First-principles data

We ran DFT-r2SCAN on MgCa$_5$Li$_8$Si$_4$N$_{12}$ in No. 12 and found that its ΔH$_f$ is -1.1 eV/atom.